With PBE, we obtain for C15 ZrMo2 a density of 8.52 g/cm³, an energy above competing phases of -124 meV/atom, a cohesive energy of 6.41 eV/atom and a states at Fermi level of 0.54 per eV per atom. Experiment gives ZrMo2 (Fd-3m) a density of 8605 kg/m³ (C15 Laves, polycrystal, X-ray density).

With HSE06 with spin-orbit coupling, we obtain for Lu3Zn2P3S2 (#160) a computed band gap of 0.82 eV.